At the r2SCAN level, zinc replacing gallium next to a phosphorus vacancy (ZnGa–VP) in gallium(III) phosphide (GaP) (charge +2) shows a Bader charge of P (mean over 3 atoms 2.8 Å from the defect's centre) of -0.81 e, a Bader charge of Ga (mean over 3 atoms 3.6 Å from the defect's centre) of 0.74 e, a Bader charge of Ga (mean over 3 atoms 4.0 Å from the defect's centre) of 0.81 e, a Bader charge of P (mean over 2 atoms 4.1 Å from the defect's centre) of -0.78 e, a Bader charge of Ga (mean over 3 atoms 4.7 Å from the defect's centre) of 0.80 e and a Bader charge of P (mean over 3 atoms 5.1 Å from the defect's centre) of -0.79 e.